Calculated properties

mBEEF predicts that hexagonal Ag2LiSb (space group P63/mmc) has a calculated band gap of 0.0 eV. r2SCAN+SOC gives IrAgCuAl (space group F-43m) a density of states within about 0.2 eV of the Fermi level of 0.335 states/eV per atom. DFT (LDA) gives monoclinic Ag2B2S3Se (space group C2) a formation energy of -0.3 eV per atom. DFT-r2SCAN gives monoclinic Ba2BiTaO6 (space group C2/m) a volume of 16 Å³ per atom. PET-OMat-S+D3(BJ) (machine-learned potential) gives rhombohedral In3Ga2Al2Sb7 (space group R3m) a shear modulus (Hill average) of 21.01 GPa, a Young's modulus (Hill average) of 54.45 GPa, an elastic constant C11 of 76.76 GPa, an elastic constant C12 of 30.54 GPa, an elastic constant C13 of 25.38 GPa and an elastic constant C33 of 83.90 GPa. DFT-HSE06 predicts that orthorhombic Nb3Ta2Mo (space group Amm2) has a formation energy of -0.1 eV per atom. DFT (LDA) predicts that tetragonal HfTaCd (space group P4/nmm) (lattice fixed to that of HfTaAg) has a density of states within about 0.2 eV of the Fermi level of 0.652 states/eV per atom. r2SCAN+rVV10 gives monoclinic ordered AlP0.6As0.4 (space group C2) (remark: doubtful: it includes the strain energy of another functional's geometry) a formation energy of -0.7 eV per atom. SCAN gives tetragonal ScPtCu (space group I4mm) a density of states within about 0.2 eV of the Fermi level of 0.491 states/eV per atom and a mean Fermi velocity of 4.668 10⁵ m/s. MACE-MPA-0 (machine-learned potential) predicts that Pd3AlGa2O6 (space group C2/m) has a bulk modulus of 109 GPa. DFT-PBEsol predicts that tetragonal CaMgAu2 (space group P4/mmm) has a formation energy of -0.7 eV per atom. DFT-PBEsol predicts that Ca3MgC4N8 (space group R-3m) has an elastic constant C33 of 236.5 GPa, an elastic constant C44 of 6.75 GPa, a highest zone-centre vibration of the computed cell of 2102 cm⁻¹, an energy of mixing from MgCN2 and CaCN2 in the R-3m structure of 17.96 meV/atom and a Poisson's ratio (Hill average) of 0.376.